Simulation summary

interstitial O atom in the vicinity of the a-Al$_2$O$_3$/a-InGaZnO$_4$ interface, 2.3 Å into the amorphous InGaZnO4 from interface 1, bonded to 2 O at charge +2, bonded to 2 Ga + 1 Zn at charge -2, Fermi level at the VBM of amorphous InGaZnO4, against O2 molecules by HISS (remark: one site in one model; includes a wider rearrangement of the stack; the defect moves or rebonds away from this site; not converged with the cell's size; not checked against measurements) => defect formation energy in charge state -2 4.90 eV
CHCH(O)CHCHC on W(110) by r2SCAN+rVV10//rev-vdW-DF2 (remark: the same calculation in rev-vdW-DF2 missed its lab check) => ΔE$_f$ (vs. CH$_4$(g), H$_2$O(g), H$_2$(g)) 3.44 eV
cubic elemental rhodium (Rh) in Fm-3m, no. 225, V_Rh–V_Rh divacancy by RPBE (remark: the same calculation in r2SCAN missed its lab check on diffusion in compounds, but not in pure metals) => E$_{form}$ 3.32 eV
H_i close to the Si(001)–Si$_2$N$_2$O boundary, 4.3 Å into the amorphous Si2N2O from interface 2, bonded to 1 N at charge +1, bonded to 2 Si at charge -1, Fermi level at the VBM of Si, against H2 molecules by r²SCAN (remark: one site in one model; not checked against measurements) => defect formation energy in charge state +1 0.02 eV
CH2C adsorbed on Ir(211) by r2SCAN+rVV10//rev-vdW-DF2 (remark: the same calculation in rev-vdW-DF2 missed its lab check) => E$_f$ (vs. CH$_4$(g), H$_2$(g)) 1.42 eV
substitutional F at the O site in a-InGaZnO with In:Ga:Zn = 2:1:1, at an O site originally bonded to Ga at 1.87 Å, In at 2.10 Å, In at 2.25 Å, Fermi level at the conduction band minimum, against ½F2 and ½O2 by HISS (remark: a learned potential made the glass; not checked against measurements; one site in one model) => formation energy in charge state +1 -0.88 eV, formation energy in charge state -1 0.70 eV
Mo((CH3)3CN)2N adsorbed on Mo/N-terminated β-Mo2N(001) by optB88-vdW//rev-vdW-DF2 (remark: the same calculation in rev-vdW-DF2 missed its lab check; the program warned about an electronic state) => energy of formation from Mo(s), CH$_4$(g), NH$_3$(g) and H$_2$(g) 3.09 eV
Ru(CH$_3$C(CH)C(CH$_2$)CH$_3$)(CO)$_3$ on Ru(10-15) by RPBE//rev-vdW-DF2 (remark: the same calculation in rev-vdW-DF2 missed its lab check) => energy of formation from Ru(s), CH$_4$(g), H$_2$O(g) and H$_2$(g) 9.95 eV
CH$_3$C(O)$_2$CC(C)O on Mo(110) by rev-vdW-DF2 (remark: this method missed its lab check; some starts fell apart, so it may be short-lived) => ΔE$_f$ (vs. CH$_4$(g), H$_2$O(g), H$_2$(g)) 3.71 eV
O_i in a-InGaZnO$_4$, at a site where it rests at charge 0 as a peroxide ion, with O bonded to Zn at 1.94 Å, In at 2.19 Å, and O bonded to In at 2.16 Å, In at 2.20 Å, In at 2.30 Å, Fermi level at the conduction band minimum, against ½O2 by DD-PBE0 (remark: a learned potential made the glass; not checked against measurements, and a related check on crystals missed; a single hole may be bound too weakly; one site in one model) => formation energy in charge state -1 -0.11 eV
CH3NH adsorbed on Hf/N-terminated HfN(100) by optB88-vdW//rev-vdW-DF2 (remark: the same calculation in rev-vdW-DF2 missed its lab check; the program warned about an electronic state) => ΔE$_f$ (vs. CH$_4$(g), NH$_3$(g), H$_2$(g)) -0.30 eV
Ti(HCl)Cp(NH)Cl adsorbed on N/Ti-terminated TiN(100) by r2SCAN+rVV10//rev-vdW-DF2 (remark: the same calculation in rev-vdW-DF2 missed its lab check; some starts fell apart, so it may be short-lived) => ΔE$_{form}$, energy zero set by solid Ti and CH$_4$, HCl, NH$_3$ and H$_2$ gases 3.98 eV
SiI adsorbed on Ru/Si-terminated CsCl-type RuSi(110) by optB88-vdW//rev-vdW-DF2 (remark: the same calculation in rev-vdW-DF2 missed its lab check) => ΔE$_f$ (vs. SiH$_4$(g), HI(g), H$_2$(g)) -1.50 eV
NiO(EtCp) adsorbed on Ni(111) by optB88-vdW//rev-vdW-DF2 (remark: the same calculation in rev-vdW-DF2 missed its lab check) => energy of formation from Ni(s), CH$_4$(g), H$_2$O(g) and H$_2$(g) 6.07 eV
amorphous indium gallium zinc oxide (In:Ga:Zn = 4:2:3 in atomic ratio) with interstitial fluorine, at a site where it rests at charge -1 as a fluoride ion, with F bonded to In at 2.25 Å, In at 2.31 Å, In at 2.47 Å, Fermi level at the conduction band minimum, against ½F2 by DD-PBE0 (remark: a learned potential made the glass; not checked against measurements; one site in one model) => formation energy in charge state -1 -3.54 eV
SiHN(CH3)2 adsorbed on Co/Si-terminated CoSi2(110) by rev-vdW-DF2 (remark: this method missed its lab check) => ΔE$_{form}$ (ref. CH$_4$(g), NH$_3$(g), SiH$_4$(g), H$_2$(g)) 0.47 eV
Pt(MeCp)(CH3)2 adsorbed on Pt(111) by optB88-vdW//rev-vdW-DF2 (remark: the same calculation in rev-vdW-DF2 missed its lab check) => formation energy (reference species: Pt(s), CH$_4$(g), H$_2$(g)) 6.05 eV
substitutional Cl at the O site in a-InGaZnO with In:Ga:Zn = 1:2:1, at an O site originally bonded to Ga at 1.84 Å, Zn at 1.88 Å, Ga at 1.88 Å, Fermi level at the conduction band minimum, against ½Cl2 and ½O2 by HSE06 (relaxed in HSE06) (remark: a learned potential made the glass; not checked against measurements; one site in one model; may include the glass's own relaxation; the ion has left its site, so it's more like an interstitial near a neutral vacancy; includes a lasting rearrangement of the glass) => formation energy in charge state -1 3.95 eV
adsorbed CH$_3$CHCH$_2$N(CH$_3$)CH$_3$ on Al-terminated θ-CuAl$_2$(001) by r2SCAN+rVV10//rev-vdW-DF2 (remark: the same calculation in rev-vdW-DF2 missed its lab check) => ΔE$_f$ (vs. CH$_4$(g), NH$_3$(g), H$_2$(g)) 3.35 eV
CH3C(CH)NCHCHNC(CH2)CH3 adsorbed on Al/Ni-terminated NiAl(110) by rev-vdW-DF2 (remark: this method missed its lab check) => ΔE$_f$ (vs. CH$_4$(g), NH$_3$(g), H$_2$(g)) 8.55 eV
amorphous indium gallium zinc oxide (In:Ga:Zn = 4:1:1 in atomic ratio) with interstitial oxygen, at a site where it rests at charge 0 as a peroxide ion, with O bonded to In at 2.21 Å, In at 2.24 Å, and O bonded to In at 2.16 Å, In at 2.19 Å, In at 2.36 Å, Fermi level at the conduction band minimum, against ½O2 by DD-PBE0 (remark: a learned potential made the glass; not checked against measurements, and a related check on crystals missed; one site in one model) => formation energy in charge state 0 0.80 eV, formation energy in charge state -2 -1.15 eV
IrH(PF$_3$)$_2$* on Si-terminated IrSi(011) (setting with b < a < c) by r2SCAN+rVV10//rev-vdW-DF2 (remark: the same calculation in rev-vdW-DF2 missed its lab check) => energy of formation from Ir(s), HF(g), PH$_3$(g) and H$_2$(g) -6.96 eV
Al(N(CH3)2) adsorbed on Al-terminated γ-TiAl(110) by rev-vdW-DF2 (remark: this method missed its lab check) => energy of formation from Al(s), CH$_4$(g), NH$_3$(g) and H$_2$(g) 0.71 eV
substitutional Cl at the O site in a-InGaZnO with In:Ga:Zn = 2:2:1, at an O site originally bonded to In at 2.21 Å, In at 2.23 Å, In at 2.29 Å, In at 2.44 Å, Fermi level at the conduction band minimum, against ½Cl2 and ½O2 by r²SCAN (remark: a learned potential made the glass; not checked against measurements; one site in one model) => formation energy in charge state +1 0.95 eV